Calculated properties

r²SCAN+D3(BJ) predicts that LaLuO2Bi2S4 (Imma) has a m_h* (harmonic average over directions) of 0.171 m₀ and a ΔH_mix relative to LuOBiS₂ (P4/nmm) and LaOBiS₂ (P4/nmm) of 4.231 meV/atom.
HSE12s predicts that Al₂B₄SbPAs₄ (Cm) has a m_h* (harmonic average over directions) of 0.253 m₀, a Voigt–Reuss–Hill shear modulus of 84.38 GPa, a Young's modulus (Voigt–Reuss–Hill average) of 202.1 GPa, a highest Γ-point phonon frequency of the simulation cell of 678.8 cm⁻¹, a ΔH_mix relative to AlB₂PAs₂ (Imm2) and AlB₂SbAs₂ (Imm2) of 17.60 meV/atom and a Hill-averaged Poisson ratio of 0.197.